Task: estimate the LDA result for a Sn substitutional on Ga (site 4 of 4) in Ga4Te2SeS (P3m1, trigonal) (1 of 16 replaced) (remark: doubtful: it includes the strain energy of another functional's geometry).
Answer: energy of substitution 1.16 eV

Task: estimate the GGA-PBEsol result for Al substituting for Si (next to 5 Si, 1 Ta and 4 W) in TaW3Si8 (Cmmm) (1 in 24).
Answer: energy of substitution 0.36 eV

Q: What does WC give for Sb substituting for Cd in Mg2CdZnTe4 (P3m1) (1 in 4) (remark: doubtful: it includes the strain energy of another functional's geometry)?
A: The energy of substitution is 2.23 eV.

Q: What does r²SCAN give for a Ga substitutional on Cd in defect chalcopyrite CdIn2Te4 (1 of 5 replaced) (remark: doubtful)?
A: The energy of substitution is 1.08 eV.

Task: estimate the r²SCAN result for a Hf substitutional on Ta in TaNbO5 (P2/m, monoclinic) (1 of 4 replaced).
Answer: energy of substitution 0.74 eV

Q: What does SCAN give for a Sn substitutional on Al (4-fold site) in Al2CS (P3m1, trigonal) (1 of 18 replaced) (remark: doubtful: it includes the strain energy of another functional's geometry)?
A: The energy of substitution is 3.95 eV.

Q: What does PET-OMAD-S (machine-learned potential) give for a Ga substitutional on Si in stishovite (SiO2) (1 of 8 replaced)?
A: The energy of substitution is 4.89 eV.

Task: estimate the MS2 result for an In substitutional on Zn (site 2 of 3) in MgZnO2 (Cm, monoclinic) (1 of 9 replaced) (remark: doubtful: it includes the strain energy of another functional's geometry).
Answer: energy of substitution 1.02 eV

Task: estimate the GGA-PBEsol result for a P substitutional on Se (site 2 of 2) in PtPdSe4 (P2_1/c, monoclinic) (1 of 16 replaced) (remark: doubtful: it includes the strain energy of another functional's geometry).
Answer: energy of substitution -0.80 eV

Task: estimate the PET-OMat-S (machine-learned potential) result for Zn substituting for Cd in Cs2CdSe2O6 (R-3m) (1 in 4).
Answer: energy of substitution 0.05 eV

Task: estimate the r²SCAN+rVV10 result for Sb substituting for Te in Ti3Se4Te2 (P-3m1) (1 in 8) (remark: doubtful: it includes the strain energy of another functional's geometry).
Answer: energy of substitution 1.17 eV

Task: estimate the MACE-MPA-0 (machine-learned potential) result for La substituting for Sr in Sr2ZrTiO6 (I4/m) (1 in 6).
Answer: energy of substitution -1.02 eV

Task: estimate the r²SCAN+rVV10 result for a Cd substitutional on As in K2As2SnS6 (P-3, trigonal) (1 of 6 replaced) (remark: doubtful: it includes the strain energy of another functional's geometry).
Answer: energy of substitution 1.59 eV

Q: What does GGA-PBE give for a Zn substitutional on Hg (site 4 of 4) in CdHg4Se4Te (Imm2, orthorhombic) (1 of 12 replaced)?
A: The energy of substitution is -0.87 eV.

Task: estimate the GGA-PBEsol result for a substitutional As atom in rhombohedral Sb (R-3m, rhombohedral) (1 of 32 replaced) (remark: doubtful: it includes the strain energy of another functional's geometry).
Answer: energy of substitution 0.08 eV

Task: estimate the MACE-MPA-0 (machine-learned potential) result for a Cl substitutional on S (site 2 of 3) in wittichenite Cu3BiS3 (1 of 12 replaced).
Answer: energy of substitution -0.32 eV

Task: estimate the r²SCAN result for a Sb substitutional on Si in Cs2SiF6 (Fm-3m, cubic) (1 of 4 replaced) (remark: doubtful).
Answer: energy of substitution 6.41 eV

Task: estimate the GGA-PBEsol result for Pb substituting for Ge in ThNi2Ge2 (I4/mmm) (under +0.75% of biaxial strain in the (001) plane (on the ordered crystal's own axes), 1 in 10).
Answer: energy of substitution 1.44 eV

Task: estimate the SevenNet-0 (machine-learned potential) result for a Ta substitutional on Hf (next to 2 C and 4 N) in Hf2CN (P-1, triclinic) (1 of 16 replaced).
Answer: energy of substitution 1.18 eV

Q: What does r²SCAN give for In substituting for Al in delafossite AgAlO2 (R-3m) (1 in 7) (remark: doubtful)?
A: The energy of substitution is 4.59 eV.

Q: What does GGA-PBEsol give for an Ag substitutional on Si in GeSiO4 (C222_1, orthorhombic) (1 of 4 replaced)?
A: The energy of substitution is 10.90 eV.

Task: estimate the MACE-MPA-0 (machine-learned potential) result for an Al substitutional on Sn (site 2 of 2) in Sn2Si3Ge5 (Cm, monoclinic) (1 of 6 replaced).
Answer: energy of substitution -0.18 eV

Q: What does PBE+D3(BJ) give for a Sb substitutional on Se (next to 3 Nb) in NbMoSe4 (P-6m2, hexagonal) (1 of 16 replaced)?
A: The energy of substitution is 1.64 eV.

Task: estimate the GGA-PBEsol result for a Cd substitutional on In in alpha′-Ag3In (Pm-3m, cubic) (1 of 8 replaced).
Answer: energy of substitution -0.08 eV